[rev-vdW-DF2//r²SCAN+rVV10] bare Cu(111), reaction Ru(tmm)(CO)3 → Ru(CO)3* + tmm* (Ru(tmm)(CO)3 = tricarbonyl(trimethylenemethane)ruthenium) at a full inhibitor layer of p-toluidine (bound by toluidine → C7H8N* + ½ H2; 4.0 per nm²), less one molecule per cell,, 1.48 nm² cell (remark: not checked against measurements; the inhibitors move aside, over an unknown barrier): reaction energy (from the separated reactants to the adsorbed products) = 0.19 eV
[RPBE//r²SCAN+rVV10] TiN(111), with a full layer of O in the places of the next N, and H on one O in three, carrying the product of O-H* + WCl5 → O-WCl4* + HCl, reaction WCl4* + H2 → WHCl3* + HCl, 0.93 nm² cell (remark: not checked against measurements; the precursor's own reaction is doubtful): reaction energy (from the separated reactants to the adsorbed products) = 1.13 eV, reaction energy (from the separated reactants to the separated products) = 0.87 eV, desorption energy of the gaseous product = -0.25 eV
[r²SCAN+rVV10] non-crystalline HfO₂ with 6.7 surface OH groups per square nanometer, reaction C4H11O3Si* + H* → C4H10 + H2O3Si* at a full inhibitor layer of butyltrihydroxysilane (bound by Si(nBu)(OH)3 + OH* → SiC4H11O3* + H2O; 4.2 per nm²), cell footprint 1.19 nm² (remark: this method missed its lab check on layers' densities and losses; one patch of a glass that a learned potential made; other bonds change too): reaction energy (to the adsorbed products) = 0.30 eV, reaction energy (to the separated products) = 0.47 eV, desorption energy of the gaseous product = 0.17 eV
[HSE06-D3(BJ)//r²SCAN+rVV10] non-crystalline SiO₂ with 4.1 surface OH groups per square nanometer, reaction C4H7O2* + H2 → nPrCOOH + H* at a full inhibitor layer of butanoic acid (bound by nPrCOOH + OH* → C4H7O2* + H2O; 3.4 per nm²), cell footprint 1.45 nm² (remark: r2SCAN+rVV10 missed its lab check on layers' densities and losses; one patch of a glass that a learned potential made; the slab has a lower form): reaction energy (from the separated reactants to the adsorbed products) = 0.47 eV, reaction energy (from the separated reactants to the separated products) = 1.32 eV, desorption energy of the gaseous product = 0.85 eV